Computed values

Compound  Space group  Theory  Volume per atom [Å³ per atom]
Zr₂HfN  P6₃/mmc  HSE  17.8